First-principles data

[PBEsol on HSE06 geometries] wurtzite aluminum nitride, Be_Al–Hf_Al pair, charge -1, spin 1/2, about C1 symmetry, nucleus: Al with 4 N at 1.87 to 1.90 Å, 3.35 Å from the atom with the most spin: ²⁷Al nuclear quadrupole coupling constant (NQCC) = 2.23 MHz, spin-up minus spin-down electron count in the atom's Voronoi cell = 0.014 electrons
[r²SCAN on HSE06 geometries] theta-alumina, Ga_Al–Vac_Al pair, charge -2, spin 1/2, on the Al site with 4 O at a mean 1.77 Å and the Al site with 4 O at a mean 1.77 Å, about C1 symmetry, nucleus: Al with 6 O at 1.85 to 2.02 Å, 1.9 Å from the atom with the most spin: ²⁷Al nuclear quadrupole coupling constant (NQCC) = 3.02 MHz, spin-up minus spin-down electron count in the atom's Voronoi cell = -0.006 electrons